Simulation summary

Task: estimate the r²SCAN with spin–orbit coupling result for rhombohedral Ca-Pd compound Ca3Pd2 (R-3) (DFT-r2SCAN optimised crystal structure).
Answer: ρ₀λ product along a (constant mean free path approximation) 35.1 ×10⁻¹⁶ Ω m², ρ₀λ product along c (constant mean free path approximation) 26.1 ×10⁻¹⁶ Ω m² and ρ_0λ from the directionally averaged conductivity in the constant-mean-free-path approximation 31.5 ×10⁻¹⁶ Ω m²

Q: What does DFT (r2SCAN) give for a Ru vacancy in a stack of amorphous Al2O3 between Ru(0001) electrodes (site in the electrode's interface layer (interface 1), CN(O) = 1, CN(Ru) = 9, 10.5×10¹³ cm⁻²) (remark: one site in one model; includes a wider rearrangement of the stack; not checked against measurements)?
A: The formation energy at the electrode's Fermi level (against hcp Ru) is 1.46 eV.

Q: What does r²SCAN+rVV10//rev-vdW-DF2 give for Al(CH2CHCH2)(CH3) adsorbed on Al/Co-terminated CoAl(110) (remark: the same calculation in rev-vdW-DF2 missed its lab check; the slab's lower magnetic state isn't used)?
A: The formation energy relative to Al(s), CH4(g) and H2(g) is 1.35 eV.

Q: What does r²SCAN+rVV10//rev-vdW-DF2 give for the reaction Ti(NH3)(Cp)* → Ti(NH2)(Cp)* + H* on N/Ti-terminated TiN(100) (remark: this method puts whole depositions too far uphill)?
A: The reaction energy E_rxn, non-interacting separate adsorbates is -0.96 eV.

Q: What does optB88-vdW//r²SCAN+rVV10 give for the reaction Ta(NMe2)5 → Ta(NMe2)4* + NMe2* (Ta(NMe2)5 = pentakis(dimethylamido)tantalum) on clean (110) facet of Mo (slab cell with a surface area of 1.12 nm²) (remark: r2SCAN+rVV10 missed its lab check on barriers; the adsorbed molecule has a nearly broken bond; the saddle covers only part of the step)?
A: The surface reaction barrier starting from the adsorbed state is 1.00 eV.

Q: What does CCSD(T)//ωB97X-D3(BJ) give for gas-phase SiH2Cl2 activation by CuCl through oxidative addition to yield CuH(SiHCl2)Cl (remark: the same calculation in ωB97M-V missed its lab check on activation energies; part of the path wasn't followed, so the barrier may be higher; its basis overbinds saddles with such heavy atoms, so the barrier is probably too low)?
A: The transition-state enthalpy at 298 K (relative to the separated reactants, triplet path) is 262.9 kJ/mol.

Q: What does HSE06 on r²SCAN geometries give for an O vacancy (charge +1; the missing O was bonded to 3 In; nearest metals In at 2.1 Å, In at 2.5 Å, In at 2.6 Å, In at 3.1 Å and In at 3.3 Å) in amorphous indium zinc oxide with an atomic In:Zn ratio of 5:1 (remark: not checked against measurements; a learned potential made the glass; it may ionize in a larger cell; this form is never the stable one in HSE06)?
A: The second-moment width √M_2 of the full In, Ga and H ESR hyperfine envelope is 391.9 mT, the second-moment width √M_2 of the full In, Ga and H ESR hyperfine envelope omitting the nucleus with the largest share of M_2 is 43.7 mT and the participation ratio (PR) of the spin density as a fraction of a roughly 170-atom cell is 0.045.

Task: estimate the optB88-vdW//r²SCAN+rVV10 result for HfI4 adsorbed on a full inhibitor layer of (dimethylamino)trimethylsilane (bound by SiMe3(NMe2) + H* → SiC3H9* + C2H7N; 2.8 per nm²), less one molecule per cell, on amorphous SiO2 with 4.1 OH per nm² (1.45 nm² cell) (remark: not checked against measurements; one patch of a glass that a learned potential made; the slab has a lower form).
Answer: molecular adsorption energy, E(surface + molecule) − E(surface) − E(molecule) -0.80 eV

Task: estimate the r²SCAN-D4//PBE0-D3(BJ) result for the gas-phase reaction WOCl → WO + Cl (remark: spin-orbit coupling is treated only roughly; a ground state's spin is unsure).
Answer: heat of reaction, ΔH, at 298 K 486.9 kJ mol⁻¹

Task: estimate the HSE06 ΔSCF on r²SCAN+rVV10 geometries result for an Al atom (bonded to 3 N, and to O of the surface) of intact adsorbed Al(NMe2)3 on non-crystalline Al2O3 carrying 7.2 OH per nm² of surface (areal coverage of 0.90 per square nanometer) (remark: not checked against measurements; one small patch, and a learned potential made the glass; the surface is metastable, as it has a lower form; at best metastable, as a reacted form is lower; a bond of the surface opens).
Answer: core-level Al 2p3/2 binding-energy shift (relative to Al bonded to 3 N in gaseous Al(NMe2)3) 0.17 eV

Q: What does r²SCAN+rVV10 give for SiMe3(OH) adsorbed on bare cubic TaN(100), distorted (coverage 0.65 per nm², intact) (remark: the thin slab distorts; the surface is metastable, as it has a lower form; at best metastable, as a reacted form is lower in r2SCAN+rVV10)?
A: The shortest O-Ta bond length between adsorbate and surface is 2.21 Å, the largest Si-O bond length change, adsorbed minus free molecule is 0.036 Å and the largest O-H bond length change, adsorbed minus free molecule is 0.021 Å.

Q: What does BEEF-vdW on rescaled rev-vdW-DF2 geometries give for the Si-terminated (112) slab of tetragonal MoSi2 with Zr substituted at one Si site 4.4 Å below the surface (remark: the same calculation in rev-vdW-DF2 missed its lab check on pure metals)?
A: The E_f(Zr_Si) with respect to solid Zr and Si is 1.34 eV.

Task: estimate the hybrid DFT (HSE06) result for the v_O defect in orthorhombic hafnium oxide (HfO2) (Pca21) (O site with Hf coordination number 4 and average bond distance 2.18 Å, supercell moment 1 μB for charge +1, 0 μB for charge 0, metastable atomic arrangement for charge +1) (remark: such energies were too low in their lab check).
Answer: vertical emission energy for radiative electron capture at charge state +1 1.22 eV, vertical photoionisation energy for electron release from charge state 0 3.28 eV, vertical optical emission energy, defect to valence band, charge 0 before capture 2.81 eV and optical ionization energy (vertical) for hole detrapping from charge +1 4.87 eV

Q: What does binary-encounter-Bethe (BEB) theory on Hartree-Fock orbitals with an ωB97M-V threshold give for gaseous SiF2 (name: silicon difluoride)?
A: The peak value of the total electron ionisation cross-section Q_ion is 4.47 Å².

Q: What does LAK give for tetragonal nickel boride (Ni2B) (I4/mcm) (DFT-r2SCAN optimised crystal structure)?
A: The ρ₀λ product along a (constant mean free path approximation) is 9.29 ×10⁻¹⁶ Ω m², the ρ₀λ product along c (constant mean free path approximation) is 5.84 ×10⁻¹⁶ Ω m² and the ρ_0λ from the directionally averaged conductivity in the constant-mean-free-path approximation is 7.76 ×10⁻¹⁶ Ω m².

Task: estimate the DD-r²SCAN result for the v_Si-B_Si complex in c-Si (most stable geometry for each charge state).
Answer: lowest principal elastic dipole moment at charge 0 (positive sign: defect expands the lattice) -25.0 eV, P_2 (q = 0), elastic dipole tensor eigenvalue with P_1 ≤ P_2 ≤ P_3 (positive for expansion) -9.8 eV and largest principal value of the elastic dipole tensor in charge state 0 (positive for lattice expansion) -5.2 eV

Q: What does RPBE//rev-vdW-DF2 give for the reaction Cu(iPr-amd)* + O* → Cu(CH3CH(CH3)NC(CH3)NC(CH3)CH3)* + OH* on Cu(111) (iPr-amd: N,N'-diisopropylacetamidinate)?
A: The activation energy relative to the separately adsorbed reactants is 0.41 eV.

Task: estimate the harmonic transition-state theory on rev-vdW-DF2 result for the elementary step CHCH(CH)O* + * → CHCH(C)O* + H* on Ir(211) (remark: this method missed its lab check on barriers).
Answer: 200 °C forward rate constant, log10(k/s⁻¹) 6.7, 300 °C forward rate constant, log10(k/s⁻¹) 7.9, 400 °C forward rate constant, log10(k/s⁻¹) 8.7 and log10 of the reverse rate coefficient in s⁻¹ per surface site at 300 °C, for unit coverages of the reacting species 6.1

Task: estimate the ωB97X-D3(BJ) result for gaseous CH2FCN (name: fluoroacetonitrile).
Answer: zero-point vibrational energy 1.061 eV, lowest harmonic vibrational frequency 230 cm-1 and harmonic wavenumber of the highest-frequency mode 3148 cm-1

Q: What does CCSD(T)//ωB97X-D3(BJ) give for the gas-phase dissociative electron attachment e⁻ + CO(OH)2 → HOCO⁻ + OH (parent molecule: carbonic acid) (remark: not checked against measurements)?
A: The thermodynamic threshold (T = 0 K) is 3.26 eV.

Task: estimate the HSE06 (partly with r²SCAN force constants) + T-matrix and Boltzmann transport result for the Se_O defect in wurtzite ZnO (P63mc) (charge state 0, defect concentration 1×10²⁰ cm⁻³, orientational average) (remark: the same calculation in r2SCAN missed its lab check).
Answer: reduction in lattice thermal conductivity at 300 K 35 % and defect-induced thermal resistivity at 300 K 10 m K/kW

Task: estimate the r²SCAN on HSE06 geometries result for the Ge_Zr defect in monoclinic ZrO2 (charge +1, spin 1/2, about C1 symmetry, nucleus: Ge with 6 O at 1.85 to 2.18 Å, part of the defect, 2.88 Å from the atom with the most spin) (remark: the isotropic part lacks core polarization).
Answer: ⁷³Ge isotropic HF parameter a 0.04 MHz and b(⁷³Ge) (hyperfine tensor with A∥ = a + 2b) -0.10 MHz

Task: estimate the a collision-limit estimate on ωB97M-V//PBE0-D3(BJ) result for the gas-phase reaction Mo(OiPr)5 → Mo(OiPr)4 + OiPr (remark: not checked against measurements; a ground state's spin is unsure).
Answer: upper-bound log10 k(p→∞) at 200 °C, with k in s⁻¹ -12.5, upper-bound log10 k(p→∞) at 300 °C, with k in s⁻¹ -6.7 and upper-bound log10 k(p→∞) at 400 °C, with k in s⁻¹ -2.7

Task: estimate the r²SCAN+rVV10 result for anatase TiO2 with 1 V for Ti and 1 N for O in 8 formula units (lowest arrangement found, stress-free, space group Cm) (remark: not checked against measurements).
Answer: shortest crystallographic axis length 3.756 Å, second-longest unit-cell edge 3.820 Å, longest cell parameter 9.422 Å, unit-cell volume per formula unit (V/Z) 33.80 Å3 and maximum atomic displacement from ideal positions 0.28 Å

Task: estimate the ωB97X-D3(BJ) result for the gas-phase silylation SiH2Cl2 + SiH2Cl2 → SiHCl2SiHCl2 + H2.
Answer: entropy of the singlet transition state relative to the separated reactants at 298 K and 1 bar -154.3 J/(mol K) and ΔE_ZPE (singlet TS minus separated reactants) -2.8 kJ mol⁻¹

Task: estimate the optB88-vdW//rev-vdW-DF2 result for the dissociation of SiClOCH(CH2N(CH3)2)(CH3)* into dmap* and SiCl* on Ni/Si-terminated NiSi(111) (dmap: 1-dimethylamino-2-propoxide) (remark: the same calculation in rev-vdW-DF2 missed its lab check; the saddle has no imaginary mode on a rigid slab; the barrier may be too low, as DFT didn't follow the whole path).
Answer: activation energy from the adsorbed reactant 0.33 eV

Task: estimate the r²SCAN on r²SCAN+rVV10 geometries result for one HF molecule in hydrogenated amorphous silicon, with 10% H (modelled as H12Si108) (at one cell's lowest site, centred 2.64 Å from the nearest atom of the undisturbed glass, closest contact H to Si 2.40 Å) (remark: not checked against measurements; a learned potential made the glass; for the intact gas, which may also react with the glass).
Answer: insertion energy (from the gas phase, negative when bound) -0.21 eV

Q: What does ωB97M-V/C-PCM//B3LYP-D4 give for HF-induced splitting of SiF3-OSi(OH)2F (SiO2 model cluster) at its Si–O bond with H3O⁺ as co-reactant under aqueous conditions (3 additional explicit water molecules, 1 M preassociated etchant, associative pathway) (remark: this method missed its lab check)?
A: The largest free energy barrier at 25 °C measured from the reactants or any preceding minimum is 62.6 kJ mol⁻¹ and the base-10 logarithm of the per-bond Eyring rate in s⁻¹ at 25 °C and a pre-associated etchant concentration of 1 mol L⁻¹ is 1.8.

Task: estimate the ωB97X-D3(BJ) result for the gas-phase oxidative addition IrCp(CO) + H2O → IrHCp(OH)(CO).
Answer: triplet-path activation entropy from the free reactants (298 K, 1 bar) -131.9 J/(mol K) and vibrational zero-point energy of the triplet transition state relative to that of the isolated reactants -7.1 kJ mol⁻¹

Task: estimate the r²SCAN+rVV10//rev-vdW-DF2 result for the elementary step BHCl2* + * → BCl2* + H* on W(110) (remark: not checked against measurements).
Answer: reaction energy E_rxn, non-interacting separate adsorbates 0.00 eV

Task: estimate the RPBE on r²SCAN+rVV10 geometries result for a shorted capacitor of tetragonal (P4mm) PbTiO3 (001) between TiN(001) electrodes (16 cation planes thick, ending in TiO2 below and PbO above, rock-salt TiN strained to fit the film, abrupt single-domain model) (remark: not checked against measurements; the electrode is strained by up to 8.1%).
Answer: energy difference between polarization states (up minus down) 1.22 J/m^2

Q: What does DD-PBE0 on HSE06 geometries give for the O_C-B_Si complex in 4H-SiC (P63mc) (4H polytype, charge 0, spin 1/2, on the hexagonal site of C and the quasi-cubic site of Si, about Cs symmetry, nucleus: Si with 4 C at 1.88 to 1.90 Å, 3.06 Å from the atom with the most spin, mean of 2 alike)?
A: The local spin population from Voronoi analysis is 0.022 electrons.